First-principles data

With PET-MAD-S 1.6 (machine-learned potential), we obtain for scheelite strontium tungstate (uniaxial [110] strain of +0.8%) a mean atomic volume of 14.7 Å3/atom.